DFT results

| formula | space group | case | theory | remark | result |
|---|---|---|---|---|---|
| Cd4Sb2S | I4/mmm | - | HSE06 hybrid DFT | doubtful: it includes the strain energy of another functional's geometry | formation energy 0.03 eV/atom |
| Mg3Nb2Se8 | C2/m | - | SevenNet-l3i5 (machine-learned potential) | - | formation energy -0.80 eV/atom |
| trigonal Zn4Cd4Se7Te | P3m1, #156 | shear strain of +4.5% between the [11-20] and [0001] directions | HSE06 hybrid DFT | - | calculated band gap 0.74 eV |
| tetragonal PbHgCu2S4 | I-42m, #121 | - | DFT (PBEsol) | - | volume 21.8 Å³/atom |
| rhombohedral MnIn3Mg2S8 | R-3m, #166 | at 1.5 GPa | r2SCAN meta-GGA | - | net magnetic moment 0.29 μB/atom |
| monoclinic ZrGe2Si3N8 | Cc, #9 | - | r2SCAN meta-GGA | - | volume 12.1 Å³/atom |
| rhombohedral VBiO3 | R3c, #161 | - | LAK | - | calculated band gap 0.00 eV |
| monoclinic CH7P7O4 | Pc, #7 | at 3 GPa | r2SCAN+D3(BJ) | - | volume 12.2 Å³/atom |
| beta-V2Zn2O7 | - | shear strain of +3.6% between the [010] and [100] directions | DD-RSH-CAM | - | calculated smallest direct gap 5.560 eV |
| hexagonal Mn4BaO7 | P63/m, #176 | - | r2SCAN meta-GGA | not the ground state | calculated band gap 0.00 eV |
| orthorhombic Zn3SeTe2 | C222, #21 | biaxially strained by +1.5% in the (001) plane | MACE-MPA-0 (machine-learned potential) | - | volume 25.2 Å³/atom |
| tetragonal IrHfSb | P-42m, #111 | - | DFT-LDA | doubtful: it includes the strain energy of another functional's geometry | energy relative to the F-43m order 269.1 meV/atom |